Simulation summary

NiSi (nickel monosilicide) [No. 62], substrate-free layer, 1.11 nm thick, parallel to the (001) plane, atomic layers: 16, termination: Si on Ni (both surfaces), as-cut outer layer spacing: 0.59 Å, adsorbate: Cl (ordered, top surface), coverage: 5.9 atoms/nm²
functional: r2SCAN
remark: not checked against measurements
adsorption energy per Cl atom (against ½ Cl2, negative if bound, without zero-point energy): -2.44 eV

CoSi (cobalt monosilicide) [No. 198], substrate-free layer, 0.76 nm thick, parallel to the (111) plane, 12-layer film with dissimilar terminations: Co on top, cut 0.71 Å above the Si layer below it, 3 Cl/nm² adsorbed as an ordered layer on the top surface
functional: PBEsol on rescaled r²SCAN geometries
remark: not checked against measurements
adsorption energy per Cl atom (against ½ Cl2, negative if bound, without zero-point energy): -1.77 eV